- gas-phase reaction HfMeCl3 → HfCl3 + Me: r2SCAN-D4//PBE0-D3(BJ) (remark: not checked against measurements) bond dissociation enthalpy at 298 K 307.0 kJ/mol
- antiparallel bilayer of GaS in AbbA CbbC stacking, sites lettered from the bottom, anions in capitals: optB86b-vdW (remark: not checked against measurements) valence band maximum relative to the vacuum above -6.105 eV, conduction band minimum relative to the vacuum above -3.994 eV